RhCu₂ (Cm, monoclinic)
functional: r²SCAN
resistivity times mean free path along worst axis: 34.6 ×10⁻¹⁶ Ω m²

MnIrPtAl (I4̄m2, tetragonal)
functional: r²SCAN
resistivity times mean free path along worst axis: 31.6 ×10⁻¹⁶ Ω m²

Zr9C4O2 (P-3c1)
functional: r²SCAN
resistivity times mean free path along worst axis: 22.9 ×10⁻¹⁶ Ω m²
spin polarisation of current: -9 %

Fe₂RhPt₄Cu (P4mm, tetragonal)
functional: r²SCAN
resistivity times mean free path along worst axis: 21.1 ×10⁻¹⁶ Ω m²
spin polarisation of current: 39 %

Ag₆PtF₁₂ (R3̄, rhombohedral)
functional: r²SCAN
resistivity times mean free path along worst axis: 133 ×10⁻¹⁶ Ω m²
spin polarisation of current: -100 %

BaPd₄In₂Sn (R3̄m, rhombohedral)
functional: r²SCAN
resistivity times mean free path along worst axis: 33.1 ×10⁻¹⁶ Ω m²

LaMg₂Pt (Cmcm, orthorhombic)
functional: r²SCAN
resistivity times mean free path along worst axis: 41.0 ×10⁻¹⁶ Ω m²

LaNiCuGa₂ (P4/nmm, tetragonal)
functional: r²SCAN
resistivity times mean free path along worst axis: 22.7 ×10⁻¹⁶ Ω m²

RhIn8Bi2 (Cm)
functional: r²SCAN
resistivity times mean free path along worst axis: 27.8 ×10⁻¹⁶ Ω m²

MgZr₃N₄ (I4/mmm, tetragonal)
functional: r²SCAN
resistivity times mean free path along worst axis: 21.5 ×10⁻¹⁶ Ω m²

Ti₄CuZn₅ (P4/mmm, tetragonal)
functional: r²SCAN
resistivity times mean free path along worst axis: 25.4 ×10⁻¹⁶ Ω m²
spin polarisation of current: 3 %

Sr2AgIn6 (P-3m1)
functional: r²SCAN
resistivity times mean free path along worst axis: 19.7 ×10⁻¹⁶ Ω m²

Sr2Nb5O9 (P4/mmm)
functional: r²SCAN
resistivity times mean free path along worst axis: 141 ×10⁻¹⁶ Ω m²

Sc₄CuAl₃ (P4/mmm, tetragonal)
functional: r²SCAN
resistivity times mean free path along worst axis: 19.1 ×10⁻¹⁶ Ω m²

CeAg3I8 (R-3m)
functional: r2SCAN+rVV10
resistivity times mean free path along worst axis: 121 ×10⁻¹⁶ Ω m²
spin polarisation of current: -94 %

Nb₃PSe₃ (P6₃/m, hexagonal)
functional: r²SCAN
resistivity times mean free path along worst axis: 51.1 ×10⁻¹⁶ Ω m²